First-principles data

compound; system; functional; remark; ΔG_rxn (25 °C, each gas at 1 bar) [eV]; ΔG_rxn (400 °C, each gas at 1 bar) [eV]; ΔG_rxn (900 °C, each gas at 1 bar) [eV]
OSG (SiCOH) with one methyl group per Si atom (modeled as Si22C22O33H66); reaction Si-O + H2S → Si-SH + H-O of one molecule with one Si-O bond, at one 1.63 Å bond picked as typical, with the attacked Si bonded to 3 O and 1 C, and the leaving O to 2 Si at an angle of 133° to the bond; r²SCAN+rVV10; "this method missed its lab check on reaction energies; the glass is a bond-switching model"; 1.40; 1.99; 2.72
amorphous CaMgSi2O6; reaction Mg-O + HF → Mg-F + H-O of one molecule with one Mg-O bond, at one 1.97 Å bond picked as typical, with the attacked Mg bonded to 4 O, and the leaving O to 1 Si and 2 Mg at angles of 112° and 125° to the bond; r²SCAN+rVV10; "this method missed its lab check on reaction energies; a learned potential made the glass; other bonds change too; the search is unsure in glasses with a metal; the molecule falls apart with no barrier; the attacked bond doesn't fully break"; 0.11; 0.71; 1.48